Computed values

With HSE06, we obtain for PtPd5(010) (space group C2/m) (8.2 Å slab) a near-Fermi-level density of states (DOS, window half-width ≈ 0.2 eV) of 1.167 states/eV per atom. Calculations on AuCu5 (space group P-62m) with PBEsol yield a near-Fermi-level density of states (DOS, window half-width ≈ 0.2 eV) of 0.317 states/eV per atom. Calculations on Zn replacing Al (Zn_Al) (site 2 of 2) in V12Al3Ge (space group Pmmm) (1-in-6 replacement) with optB88-vdW (remark: doubtful: it includes the strain energy of another functional's geometry) yield a ΔE_sub of 0.53 eV. With rigid-ion Morse (force field), we obtain for Sr2Zr3O8(110) (space group C2/m) (11.2 Å slab) an E_surf of 1.37 J/m^2.